{"formula": "WC-type MoP(10-10)/rhombohedral BaTiO3(11-20) interface", "xc": "r2SCAN+rVV10 with HSE06 band edges", "remark": "this method failed a lab check: a barrier's change between two metals on one substrate", "electron Schottky barrier [eV]": 0.21, "hole Schottky barrier [eV]": 3.45}
{"formula": "rhombohedral Pt3Te4(0001)/monoclinic HfS3(001) interface", "xc": "r2SCAN+rVV10 with HSE06 band edges", "remark": "this method failed a lab check: a barrier's change between two metals on one substrate", "electron Schottky barrier [eV]": 0.24, "hole Schottky barrier [eV]": 1.70}
{"formula": "Si(001) with a TiSi overlayer, with Ga segregated at the interface", "xc": "r2SCAN with HSE06 band edges", "remark": "this method failed its lab check", "electron Schottky barrier [eV]": 0.56, "hole Schottky barrier [eV]": 0.56}
{"formula": "Ge(001) with a LaH2 overlayer", "xc": "r2SCAN with HSE06 band edges", "remark": "this method failed its lab check", "electron Schottky barrier [eV]": 0.26, "hole Schottky barrier [eV]": 0.39}
{"formula": "GaN(000-1) with a ScPd overlayer", "xc": "r2SCAN with HSE06 band edges", "remark": "this method failed its lab check", "electron Schottky barrier [eV]": 0.96, "hole Schottky barrier [eV]": 2.19}
{"formula": "Al3Sc(111) on CaO(001) (rock salt structure)", "xc": "r2SCAN+rVV10 with HSE06 band edges", "electron Schottky barrier [eV]": 1.84}
{"formula": "P63/mmc RhTe(10-11) on P-1 Mg2V2O7(001)", "xc": "r2SCAN+rVV10 with HSE06 band edges", "remark": "this method failed a lab check: a barrier's change between two metals on one substrate", "electron Schottky barrier [eV]": 0.45, "hole Schottky barrier [eV]": 3.77}
{"formula": "B impurity on the Si site at the interface between C54-phase TiSi2(111) and Si(001)", "case": "1.12×10¹⁴ cm⁻²", "xc": "DFT-r2SCAN", "remark": "another sort of site lies lower; a lone dopant may differ; an idealized interface; this method failed its lab check", "electron SBH [eV]": 0.42, "ΦBp [eV]": 0.36}
{"formula": "VB on F-terminated diamond(001)", "xc": "r2SCAN with HSE06 band edges", "remark": "this method failed its lab check", "electron Schottky barrier [eV]": 1.56, "hole Schottky barrier [eV]": 3.73}
{"formula": "a-La0.6Al0.4O1.5 on top of 1L-MoS2", "xc": "r2SCAN with hybrid band edges", "remark": "a learned potential made the glass; this method failed its lab check", "conduction band discontinuity (La0.6Al0.4O1.5 relative to MoS2) [eV]": 3.421, "valence band discontinuity (hole barrier) [eV]": 0.458}
{"formula": "NbPt2 on CdS(10-10)", "xc": "r2SCAN with HSE06 band edges", "remark": "this method failed its lab check", "electron Schottky barrier [eV]": 0.35, "hole Schottky barrier [eV]": 1.81}
{"formula": "InP(001) with a WC overlayer", "xc": "r2SCAN with HSE06 band edges", "remark": "this method failed a lab check: a barrier's change between two contacts on one III–V crystal; this method failed a lab check: a barrier's change between two nitrides or other such compounds on Si or Ge", "electron Schottky barrier [eV]": 0.54, "hole Schottky barrier [eV]": 0.79}
{"formula": "Cu3Au(111) on a BaO-terminated BaSnO3(001) substrate", "xc": "r2SCAN+rVV10 with HSE06 band edges", "electron Schottky barrier [eV]": 0.12}
{"formula": "amorphous Si0.7Ta0.3O2.15 on InP", "xc": "r2SCAN with hybrid band edges", "remark": "a learned potential made the glass; this method failed its lab check", "conduction band discontinuity (Si0.7Ta0.3O2.15 relative to InP) [eV]": 2.918, "valence band discontinuity (hole barrier) [eV]": 3.788}
{"formula": "amorphous Ti0.6Hf0.4O2 on GaN", "xc": "r2SCAN with hybrid band edges", "remark": "a learned potential made the glass; this method failed a lab check: barrier for electrons", "conduction band discontinuity (Ti0.6Hf0.4O2 relative to GaN) [eV]": 0.824}
{"formula": "a-Al0.8Sr0.2O1.02N0.25 on top of InP", "xc": "r2SCAN with hybrid band edges", "remark": "a learned potential made the glass; this method failed its lab check", "conduction band discontinuity (Al0.8Sr0.2O1.02N0.25 relative to InP) [eV]": 2.385, "valence band discontinuity (hole barrier) [eV]": 1.777}
{"formula": "Ir(111) on a ZnF2(110) substrate", "xc": "r2SCAN+rVV10 with HSE06 band edges", "electron Schottky barrier [eV]": 2.11}
{"formula": "cubic RuAl(100)/orthorhombic LaOS(201) interface", "xc": "r2SCAN+rVV10 with HSE06 band edges", "remark": "this method failed a lab check: a barrier's change between two metals on one substrate", "electron Schottky barrier [eV]": 0.90, "hole Schottky barrier [eV]": 1.61}
{"formula": "a-Al0.8Zr0.2O1.6 on top of GaN", "xc": "r2SCAN with hybrid band edges", "remark": "a learned potential made the glass; this method failed a lab check: barrier for electrons", "conduction band discontinuity (Al0.8Zr0.2O1.6 relative to GaN) [eV]": 2.537}
{"formula": "C2/m TaTe2(20-1) on R-3 ScCl3(0001)", "xc": "r2SCAN+rVV10 with HSE06 band edges", "remark": "this method failed a lab check: a barrier's change between two metals on one substrate", "electron Schottky barrier [eV]": 1.16, "hole Schottky barrier [eV]": 3.99}
{"formula": "3C-SiC(001) with a RhPb overlayer", "xc": "r2SCAN with HSE06 band edges", "remark": "this method failed its lab check", "electron Schottky barrier [eV]": 0.78, "hole Schottky barrier [eV]": 1.45}
{"formula": "Si(110) with a PtZn overlayer", "xc": "r2SCAN with HSE06 band edges", "remark": "this method failed its lab check", "electron Schottky barrier [eV]": 0.60, "hole Schottky barrier [eV]": 0.52}
{"formula": "CuZn(110) on a LaGaO3(100) substrate", "xc": "r2SCAN+rVV10 with HSE06 band edges", "electron Schottky barrier [eV]": 1.97}
{"formula": "δ-Ni2Si(101)/hexagonal SrCuAs(11-20) interface", "xc": "r2SCAN+rVV10 with HSE06 band edges", "remark": "this method failed a lab check: a barrier's change between two metals on one substrate", "electron Schottky barrier [eV]": 0.51, "hole Schottky barrier [eV]": 0.01}